DFT results

| Compound | Symmetry | Functional | Result |
|---|---|---|---|
| Na3Eu3GaSb4 | P63mc, #186 | r²SCAN+rVV10 | Sb 5s orbital occupancy per atom 1.5; centre of gravity of the occupied Sb 5s states with respect to the Fermi energy -9.30 eV; Sb 5p orbital occupancy per atom 4.0; centre of gravity of the occupied Sb 5p states with respect to the Fermi energy -2.33 eV |
| Sc4Cu3Ga16 | P4/mmm | r2SCAN | Ga 4p orbital occupancy per atom 2.2; centre of gravity of the occupied Ga 4p states with respect to the Fermi energy -4.16 eV |
| La2Pd4Ge3As | P4mm, #99 | r2SCAN | La 5d orbital occupancy per atom 2.1; centre of gravity of the occupied La 5d states with respect to the Fermi energy -2.51 eV; La 4f orbital occupancy per atom 0.2; centre of gravity of the occupied La 4f states with respect to the Fermi energy -2.07 eV; Pd 4d orbital occupancy per atom 9.2; centre of gravity of the occupied Pd 4d states with respect to the Fermi energy -3.34 eV |
| SeOCl2 | P21/c | r²SCAN+rVV10 | Se 4p orbital occupancy per atom 2.3; selenium 4p band centre (filled states only, valence band top at zero) -4.36 eV; Cl 3p orbital occupancy per atom 5.2; chlorine 3p band centre (filled states only, valence band top at zero) -1.40 eV; O 2p orbital occupancy per atom 4.7; oxygen 2p band centre (filled states only, valence band top at zero) -2.29 eV |
| C10H10N5O6V | P-1 | r²SCAN+rVV10 | V 3d orbital occupancy per atom 3.0; vanadium 3d band centre (filled states only, valence band top at zero) -2.84 eV; C 2p orbital occupancy per atom 2.5; carbon 2p band centre (filled states only, valence band top at zero) -5.57 eV; O 2p orbital occupancy per atom 4.7; oxygen 2p band centre (filled states only, valence band top at zero) -2.69 eV |
| Mg3ZnAl | C2/m, #12 | r2SCAN | Zn 3d orbital occupancy per atom 10; centre of gravity of the occupied Zn 3d states with respect to the Fermi energy -7.83 eV; Al 3p orbital occupancy per atom 3.4; centre of gravity of the occupied Al 3p states with respect to the Fermi energy -2.80 eV |
| ZrZn4 | Imma, #74 | r2SCAN | Zr 4d orbital occupancy per atom 4.0; centre of gravity of the occupied Zr 4d states with respect to the Fermi energy -1.74 eV; Zn 3d orbital occupancy per atom 10; centre of gravity of the occupied Zn 3d states with respect to the Fermi energy -7.35 eV |
| Ti3TlN | Pm-3m | r2SCAN | Ti 3d orbital occupancy per atom 2.8; centre of gravity of the occupied Ti 3d states with respect to the Fermi energy -2.08 eV; Tl 6s orbital occupancy per atom 1.3; centre of gravity of the occupied Tl 6s states with respect to the Fermi energy -8.26 eV; Tl 6p orbital occupancy per atom 2.7; centre of gravity of the occupied Tl 6p states with respect to the Fermi energy -2.80 eV |
| LaPd2Au | Pmma, #51 | r2SCAN | Au 5d orbital occupancy per atom 9.6; centre of gravity of the occupied Au 5d states with respect to the Fermi energy -4.52 eV |
| C6H8Cu2Mo3N6O10 | P-1, #2 | r²SCAN+rVV10 | Cu 3d orbital occupancy per atom 9.7; copper 3d band centre (filled states only, valence band top at zero) -0.69 eV; Mo 4d orbital occupancy per atom 3.4; molybdenum 4d band centre (filled states only, valence band top at zero) -5.71 eV; C 2p orbital occupancy per atom 2.5; carbon 2p band centre (filled states only, valence band top at zero) -6.78 eV |
| TlZrTaO6 | P42nm | r2SCAN | Tl 6s orbital occupancy per atom 0.7; thallium 6s band centre (filled states only, valence band top at zero) -5.76 eV; Tl 6p orbital occupancy per atom 0.7; thallium 6p band centre (filled states only, valence band top at zero) -3.48 eV; Zr 4d orbital occupancy per atom 1.7; zirconium 4d band centre (filled states only, valence band top at zero) -3.30 eV |
| C14H4N2O8Zn2 | P42/mnm | r²SCAN+rVV10 | Zn 3d orbital occupancy per atom 9.9; zinc 3d band centre (filled states only, valence band top at zero) -3.75 eV; C 2p orbital occupancy per atom 2.5; carbon 2p band centre (filled states only, valence band top at zero) -5.32 eV; O 2p orbital occupancy per atom 4.8; oxygen 2p band centre (filled states only, valence band top at zero) -2.84 eV |
| Ti6ZnBi | P-6m2, #187 | r2SCAN | Bi 6p orbital occupancy per atom 3.8; centre of gravity of the occupied Bi 6p states with respect to the Fermi energy -4.19 eV |
| Ca2Sc2Bi2S | I4/mmm, #139 | r²SCAN+rVV10 | Sc 3d orbital occupancy per atom 2.0; centre of gravity of the occupied Sc 3d states with respect to the Fermi energy -2.64 eV; Bi 6s orbital occupancy per atom 1.8; centre of gravity of the occupied Bi 6s states with respect to the Fermi energy -11.48 eV; Bi 6p orbital occupancy per atom 4.5; centre of gravity of the occupied Bi 6p states with respect to the Fermi energy -2.95 eV |
| LaIrPtAl2 | P4/nmm, #129 | r2SCAN | Pt 5d orbital occupancy per atom 9.0; centre of gravity of the occupied Pt 5d states with respect to the Fermi energy -3.82 eV; Al 3p orbital occupancy per atom 2.1; centre of gravity of the occupied Al 3p states with respect to the Fermi energy -3.37 eV |
| zinc(II) selenide (ZnSe) | Fm-3m, #225 | r2SCAN | Zn 3d orbital occupancy per atom 10; centre of gravity of the occupied Zn 3d states with respect to the Fermi energy -6.80 eV; Se 4p orbital occupancy per atom 5.2; centre of gravity of the occupied Se 4p states with respect to the Fermi energy -2.66 eV |
| RbK(BF4)2 | R-3m | r2SCAN | Rb 4p orbital occupancy per atom 6.0; rubidium 4p band centre (filled states only, valence band top at zero) -6.09 eV; K 3p orbital occupancy per atom 6.0; potassium 3p band centre (filled states only, valence band top at zero) -8.56 eV; B 2p orbital occupancy per atom 0.8; boron 2p band centre (filled states only, valence band top at zero) -3.91 eV |
| Pd3Bi2P | Cmcm, #63 | r2SCAN | Pd 4d orbital occupancy per atom 9.2; centre of gravity of the occupied Pd 4d states with respect to the Fermi energy -3.36 eV; Bi 6s orbital occupancy per atom 1.9; centre of gravity of the occupied Bi 6s states with respect to the Fermi energy -10.85 eV; Bi 6p orbital occupancy per atom 3.1; centre of gravity of the occupied Bi 6p states with respect to the Fermi energy -2.94 eV |
| zinc molybdate (ZnMoO4) | C2/c, #15 | r²SCAN+rVV10 | Zn 3d orbital occupancy per atom 9.9; zinc 3d band centre (filled states only, valence band top at zero) -4.20 eV; Mo 4d orbital occupancy per atom 3.3; molybdenum 4d band centre (filled states only, valence band top at zero) -4.16 eV; O 2p orbital occupancy per atom 4.9; oxygen 2p band centre (filled states only, valence band top at zero) -2.56 eV |
| Rb2Cd3Sn2S8 | P-1 | r²SCAN+rVV10 | Rb 4p orbital occupancy per atom 6.0; rubidium 4p band centre (filled states only, valence band top at zero) -9.92 eV; Cd 4d orbital occupancy per atom 10; cadmium 4d band centre (filled states only, valence band top at zero) -7.65 eV; Sn 5s orbital occupancy per atom 1.2; tin 5s band centre (filled states only, valence band top at zero) -7.93 eV |
| PaU4O10 | I4/m, #87 | r²SCAN+U | U 5f orbital occupancy per atom 2.8; centre of gravity of the occupied U 5f states with respect to the Fermi energy -1.95 eV; O 2p orbital occupancy per atom 4.7; centre of gravity of the occupied O 2p states with respect to the Fermi energy -5.45 eV |
| La5As4Se | C2/m | r²SCAN+rVV10 | La 5d orbital occupancy per atom 1.9; La 4f orbital occupancy per atom 0.2; centre of gravity of the occupied La 4f states with respect to the Fermi energy -2.07 eV; As 4s orbital occupancy per atom 1.5; centre of gravity of the occupied As 4s states with respect to the Fermi energy -10.28 eV; As 4p orbital occupancy per atom 3.8 |
| Ca2Cu(AsO4)2·2H2O | P21/c, #14 | r²SCAN+U | As 4p orbital occupancy per atom 1.2; arsenic 4p band centre (filled states only, valence band top at zero) -4.29 eV; O 2p orbital occupancy per atom 5.1; oxygen 2p band centre (filled states only, valence band top at zero) -2.50 eV |
| ScCoNiB2 | I-4m2, #119 | r2SCAN | Sc 3d orbital occupancy per atom 1.8; centre of gravity of the occupied Sc 3d states with respect to the Fermi energy -2.99 eV; Co 3d orbital occupancy per atom 7.8; centre of gravity of the occupied Co 3d states with respect to the Fermi energy -2.27 eV; Ni 3d orbital occupancy per atom 8.7; centre of gravity of the occupied Ni 3d states with respect to the Fermi energy -2.97 eV |
| Mg4GaAl | Amm2 | r2SCAN | Ga 4s orbital occupancy per atom 1.6; centre of gravity of the occupied Ga 4s states with respect to the Fermi energy -6.06 eV; Ga 4p orbital occupancy per atom 3.2; centre of gravity of the occupied Ga 4p states with respect to the Fermi energy -2.84 eV; Al 3p orbital occupancy per atom 3.1; centre of gravity of the occupied Al 3p states with respect to the Fermi energy -2.88 eV |
| Cs2CoI4 | Pnma, #62 | r²SCAN+U+rVV10 | Cs 5p orbital occupancy per atom 6.0; cesium 5p band centre (filled states only, valence band top at zero) -7.32 eV; Co 3d orbital occupancy per atom 7.4; cobalt 3d band centre (filled states only, valence band top at zero) -3.44 eV; I 5p orbital occupancy per atom 5.6; iodine 5p band centre (filled states only, valence band top at zero) -1.10 eV |
| TiMoGe | Pmmn, #59 | r2SCAN | Ti 3d orbital occupancy per atom 2.9; centre of gravity of the occupied Ti 3d states with respect to the Fermi energy -1.75 eV; Mo 4d orbital occupancy per atom 5.3; centre of gravity of the occupied Mo 4d states with respect to the Fermi energy -2.96 eV; Ge 4s orbital occupancy per atom 1.3; centre of gravity of the occupied Ge 4s states with respect to the Fermi energy -9.49 eV |
| C12H18Cl2N2O2 | P-1, #2 | r²SCAN+rVV10 | C 2p orbital occupancy per atom 2.8; carbon 2p band centre (filled states only, valence band top at zero) -5.05 eV; H 1s orbital occupancy per atom 0.6; hydrogen 1s band centre (filled states only, valence band top at zero) -5.68 eV; O 2p orbital occupancy per atom 5.0; oxygen 2p band centre (filled states only, valence band top at zero) -3.01 eV |
| CaY6S8 | Fm-3m | r2SCAN | Y 4d orbital occupancy per atom 2.1; S 3p orbital occupancy per atom 4.8; centre of gravity of the occupied S 3p states with respect to the Fermi energy -4.84 eV |
| Ce2InGe2 | P4/mbm, #127 | r2SCAN | In 5p orbital occupancy per atom 1.8; centre of gravity of the occupied In 5p states with respect to the Fermi energy -2.56 eV; Ge 4s orbital occupancy per atom 1.3; centre of gravity of the occupied Ge 4s states with respect to the Fermi energy -8.51 eV; Ge 4p orbital occupancy per atom 2.7; centre of gravity of the occupied Ge 4p states with respect to the Fermi energy -2.54 eV |
| Bi2SF4 | P42/mnm, #136 | r2SCAN | Bi 6s orbital occupancy per atom 1.9; bismuth 6s band centre (filled states only, valence band top at zero) -8.93 eV; Bi 6p orbital occupancy per atom 1.2; bismuth 6p band centre (filled states only, valence band top at zero) -4.33 eV; S 3p orbital occupancy per atom 4.7; sulfur 3p band centre (filled states only, valence band top at zero) -1.50 eV |
| LaPd8Au4 | I4/mmm | r2SCAN | La 5d orbital occupancy per atom 1.8; centre of gravity of the occupied La 5d states with respect to the Fermi energy -2.83 eV; La 4f orbital occupancy per atom 0.2; centre of gravity of the occupied La 4f states with respect to the Fermi energy -1.88 eV; Pd 4d orbital occupancy per atom 9.4; centre of gravity of the occupied Pd 4d states with respect to the Fermi energy -1.94 eV |